DFT results

YbOCl [R-3m] was studied in HSE06+D3(BJ), where its cell volume per atom equals 17.9 Å3/atom.
Within DFT (r2SCAN), WSe4 [P4/mcc] is found to have a cell volume per atom of 22.7 Å3/atom.
fluorite-type barium bromide was studied in DFT-PBEsol, where its Poisson's ratio (Hill) equals 0.337, its aggregate compressional wave velocity VP equals 3.064 km/s, its vt (polycrystal) equals 1.519 km/s and its elastic Debye temperature θD equals 152.7 K.
Within DFT (r2SCAN), CsCd4P2As [P4/mmm] is found to have a lowest q = 0 optical phonon frequency ν_opt (minus sign if imaginary) of 36.50 cm⁻¹.
Within DFT-PBEsol, Ag2Al2STe3 [C2] (at 1.5 GPa) (remark: without LO-TO splitting) is found to have a maximum zone-center phonon frequency (no LO-TO splitting) of 406 cm⁻¹.
Within DFT-PBEsol, KGaPH [P3m1] is found to have a formation energy per atom of -0.40 eV/atom.
Within hybrid DFT (HSE06), SrAl2B2O7 [R32] is found to have a computed direct band gap of 6.414 eV.
Within hybrid DFT (HSE06), Nb3Ru4Ir [I4/mmm] is found to have a cell volume per atom of 15.1 Å3/atom.
Within DFT-PBEsol, Ba3STe2 [I4/mmm] is found to have a hole effective mass (harmonic mean over directions) of 0.364 m0, a G_Hill of 19.71 GPa, a modulus of elasticity (Hill average) of 49.78 GPa, a C11 of 59.06 GPa and a C12 of 33.35 GPa.
Nb2CrFe [Fm-3m] was studied in hybrid DFT (HSE06), where its formation energy per atom equals 0.39 eV/atom.
Within DFT (LDA), Ti3LiAl2 [Cmmm] is found to have a density of states within about 0.2 eV of the Fermi energy of 1.060 states/eV per atom.
Within DFT-PBEsol, ScZrRuPt [F-43m] is found to have a density of states within about 0.2 eV of the Fermi energy of 0.738 states/eV per atom and a mean carrier speed at the Fermi energy of 4.469 10⁵ m/s.
Within M11, BeCd2SSe2 [P3m1] is found to have a computed direct band gap of 6.041 eV.
Nb2Pt [I4/mcm] was studied in DFT-PBEsol, where its cell volume per atom equals 17.3 Å3/atom.
Within vdW-DF2, Ba2ZnCd [P4/mmm] is found to have a ρλ along the c-axis of 15.69 10⁻¹⁶ Ω m².
Ba2Cd2Cu4ZnHg [C222] was studied in hybrid DFT (HSE06), where its formation energy per atom equals -0.12 eV/atom.